Calculated properties

Formula  Method  Remark  Formation energy (against CH4(g), HF(g) and H2(g)) [eV]
CHCF2 adsorbed on Ir(100)  r²SCAN+rVV10//rev-vdW-DF2  the same calculation in rev-vdW-DF2 missed its lab check  2.57